Calculations on the (100) surface of BiAsTe3 (P21/m) with r²SCAN+rVV10 yield an E_surf of 0.30 J/m^2. With r2SCAN, we obtain for the (112) surface of Ag3VO4 (No. 121) an E_surf of 0.41 J/m^2. With r²SCAN+rVV10, we obtain for the (012) surface of HfNi3 (Pmmn) (no spin) an E_surf of 2.77 J/m^2. Calculations on the (211) surface of Zr4Rh2N (Fd-3m) with r2SCAN yield an E_surf of 2.06 J/m^2. Calculations on the (011) surface of MgNb2O6 (No. 14) with r2SCAN yield an E_surf of 0.93 J/m^2. Calculations on the (11-20) surface of Pd20Te7 (No. 148) with r2SCAN yield an E_surf of 0.78 J/m^2. With r2SCAN, we obtain for the (10-11) surface of KHgSb (No. 194) (remark: perhaps lowered by a distortion) an E_surf of 0.31 J/m^2. Calculations on the (011) surface of CaNi2O3(O2) (Pmmn) with r2SCAN yield an E_surf of 0.78 J/m^2. With r2SCAN, we obtain for the (01-11) surface of Mg2Rh3Bi (No. 164) an E_surf of 1.33 J/m^2. With r2SCAN, we obtain for the (010) surface of InB15As8P8 (No. 5) an E_surf of 1.50 J/m^2. With r²SCAN+rVV10, we obtain for the (210) surface of TiCoBi (No. 216) (no spin) an E_surf of 1.99 J/m^2. Calculations on the (11-22) surface of Pd4PbSb3 (No. 187) with r2SCAN (remark: perhaps lowered by a distortion) yield an E_surf of 0.85 J/m^2. Calculations on the (021) surface of ScCuIn2 (No. 63) with r²SCAN+rVV10 yield an E_surf of 1.12 J/m^2. Calculations on the (211) surface of Ti2GaAl (No. 123) with r2SCAN yield an E_surf of 1.93 J/m^2. With r2SCAN, we obtain for the (111) surface of BaPt2 (Fd-3m) an E_surf of 0.90 J/m^2. Calculations on the (331) surface of Cu7Au (No. 225) with r²SCAN+rVV10 yield an E_surf of 1.92 J/m^2.